Calculated properties

1. Ta1 W2 (#164): DFT (LDA) computed bandgap 0.0 eV
2. B1 magnesium monosulfide, under uniaxial strain of +1% in the [001] direction: DFT (r2SCAN) computed bandgap 3.4 eV
3. Al1 As1 B1 N1 (#160), under 4 GPa: hybrid DFT (HSE06) computed bandgap 0.9 eV
4. Mo2 Nb1 W1 (#225), lattice parameters set to TaNbMo2 values: DFT (PBEsol) computed bandgap 0.0 eV
5. Cu2 Li1 (#191): DFT (r2SCAN) computed bandgap 0.0 eV
6. AlB2-type hafnium diboride (#191), under uniaxial strain of -0.8% in the [0001] direction: DFT (PBEsol) computed bandgap 0.0 eV; vs expt.: unstrained HfB2 (P6/mmm): band gap = 0 eV (a metal, no gap)
7. Ge1 Si1 (#187), (10-10) biaxial strain, ε = -3.6%: hybrid DFT (HSE06) (remark: doubtful: the step to a band edge, which was taken from another method's bands, may not hold here) computed bandgap 0.4 eV; vs expt.: Si0.5Ge0.5 (alloy, amorphous): optical gap = 1.43 eV (film, hydrogenated a-Si,Ge:H, about 50 at.% Ge, magnetron sputtered, Tauc plot)
8. cubic titanium(IV) carbide, (001) biaxial strain, ε = +1.2%: DFT (PBE) computed bandgap 0.0 eV